{"compound": "gas-phase ion-pair formation e⁻ + ScCl3(OMe2) → ScCl3⁻ + Me2O⁺ + e⁻", "method": "ωB97M-V//ωB97X-D3(BJ)", "remark": "not checked against measurements", "reaction threshold energy from thermochemistry at 0 K [eV]": 9.31}
{"compound": "clean (110) facet of Mo", "system": "tetrakis(dimethylamido)hafnium adsorbed on a full inhibitor layer of pyridine (bound by pyridine → C5H4N* + ½ H2; 4.6 per nm²), cell footprint 1.54 nm²", "method": "transition-state theory on optB88-vdW//r2SCAN+rVV10", "remark": "not checked against measurements; with estimated vibrations", "log10 of the rate constant for non-dissociative desorption in s⁻¹ at 150 °C": 9.9, "log10 of the rate constant for non-dissociative desorption in s⁻¹ at 250 °C": 11.7, "log10 of the rate constant for non-dissociative desorption in s⁻¹ at 350 °C": 12.9}
{"compound": "quartz (silica)", "space_group": "#154", "system": "O_i, lowest-energy configuration for each charge state", "method": "DFT-HSE06", "remark": "the supercell may bias an open shell's anisotropy; it may have changed its form; not checked against measurements", "defect level E(0/-1) − E_v, (001) biaxial strain of +2% [eV]": 3.929}
{"compound": "amorphous phase of InGaZnO4 (3 K/ps quench)", "system": "Ga atom (neighbours O at 1.80, 1.81 and 1.88 Å; H at 1.61 Å; nearest metal Ga at 3.01 Å; 1.61 Å from the defect) at an O vacancy holding one H (charge +1; as H on metal; the missing O was bonded to 2 In and 1 Ga; nearest metals Ga at 1.8 Å, In at 2.0 Å, In at 2.4 Å, Zn at 3.2 Å and Zn at 3.3 Å)", "method": "LAK on r2SCAN geometries", "remark": "such values missed their lab check; a learned potential made the glass", "gallium-71 quadrupolar coupling C_Q [MHz]": -16.4, "asymmetry η_Q of the quadrupole coupling tensor": 0.46}
{"compound": "CH2C(C)CC(CH)CH* → CH2C(C)CCCH* + CH* on Ru(10-15)", "method": "harmonic transition-state theory on optB88-vdW//rev-vdW-DF2", "remark": "the same calculation in rev-vdW-DF2 missed its lab check on barriers", "lg(k_fwd/s⁻¹) at 200 °C": 6.7, "lg(k_fwd/s⁻¹) at 300 °C": 7.9, "lg(k_fwd/s⁻¹) at 400 °C": 8.7, "log10 of the reverse rate constant in s⁻¹ at 300 °C, per site at unit coverages": -0.2}
{"compound": "amorphous Si3N4, surface groups: 4.3 NH2/nm² + 4.3 NH/nm²", "system": "MoO2Cl2 adsorbed on a full inhibitor layer of benzotriazole (bound by benzotriazole + NH2* → C6H4N3* + NH3; 3.4 per nm²), cell footprint 1.16 nm²", "method": "HSE06-D3(BJ)//r2SCAN+rVV10", "remark": "not checked against measurements; one patch of a glass that a learned potential made; the slab has a lower form", "non-dissociative adsorption energy (negative if bound) [eV]": -0.96}
{"compound": "Si(111), with one H on each top Si atom, after adsorbing 5.2 HF per nm²", "system": "removal of one surface atom as SiF2(g), 1.15 nm² cell", "method": "HSE06//r2SCAN+rVV10", "remark": "not checked against measurements; a rebuilt layer, which a real surface needn't reach; an upper bound", "energy cost of removal at the easiest site found, with any ligands abstracted from the surface [eV]": 1.14}
{"compound": "interstitial F in the subsurface of Ni/Si-terminated NiSi(111)", "system": "axes b < a < c, the most weakly bound atom of an adsorbed layer of 10.4 F atoms/nm² (8 per cell), with the others left on the surface, most stable site 2.15 to 4.3 Å deep", "method": "rev-vdW-DF2", "remark": "a host atom moved far off its site", "F height above the topmost atoms of the clean surface [angstrom]": -3.51, "F–Si nearest-neighbour distance [angstrom]": 1.81, "F–Ni nearest-neighbour distance [angstrom]": 2.08, "shortest distance from this fluorine atom to another fluorine atom of the layer [angstrom]": 5.58, "q_Bader(F) [e]": -0.86}
{"compound": "La/F co-substituted anatase TiO2 with 2 La on the Ti sublattice and 2 F on the O sublattice per 8 f.u.", "system": "lowest in energy of the arrangements tried, relaxed to σ_ij = 0, P-1 space group, indexed on the ideal anatase cell with a ≤ b", "method": "r2SCAN+rVV10", "remark": "not checked against measurements; the anatase cell is partly reconstructed", "unit-cell dimension a [angstrom]": 3.741, "lattice parameter b [angstrom]": 3.779, "c [angstrom]": 11.052, "V/f.u. [Å3]": 38.65, "maximum absolute deviation of the lattice angles α, β, γ from 90° [°]": 8.1}
{"compound": "freestanding (011)-oriented monoclinic HfO2 (P21/c) thin film with a thickness of 8 cation layers", "system": "with 1 adsorbed HF per face in a 37 Å² surface unit cell", "method": "r2SCAN+rVV10", "remark": "not checked against measurements; sensitive to the arrangement of H; the k-mesh can miss a band edge", "energy from the valence band maximum to the vacuum level (average of both surfaces) [eV]": 7.64, "mean electron affinity of the two faces [eV]": 2.95, "calculated electronic band gap (counting any surface states) [eV]": 4.70}
{"compound": "VCl4 adsorbed on bare Cu(111)", "system": "coverage 1.14 per nm², intact", "method": "r2SCAN+rVV10", "remark": "this method missed its lab check", "adsorption energy, defined as E(adsorbate/surface) − E(surface) − E(free adsorbate) [eV]": -2.52}
{"compound": "reaction C2H4* → 2 CH2* on Si-terminated ZrSi2(021) (axes c < a < b)", "method": "optB88-vdW//rev-vdW-DF2", "remark": "not checked against measurements", "reaction energy at infinite separation of the adsorbed species [eV]": -0.16}